| formula | symmetry | case | theory | remark | substitution energy E_sub [eV] |
|---|---|---|---|---|---|
| YIn7 | Fm-3m, no. 225 | point defect Tl_In (next to 10 In and 2 Y), site fraction 1/28 | SevenNet-0 (machine-learned potential) | - | 0.13 |
| Sc2MoAl3 | R-3m, no. 166 | point defect Hf_Sc, site fraction 1/16 | PBEsol | - | 0.05 |
| Mo4Se3Te5 | Pm, no. 6 | point defect Sb_Se (site 1 of 3), site fraction 1/6 | r2SCAN+rVV10 | doubtful | 1.82 |
| MoP2 | Cmc2_1, no. 36 | point defect Zr_Mo, site fraction 1/12 | LDA | doubtful: it includes the strain energy of another functional's geometry | -0.28 |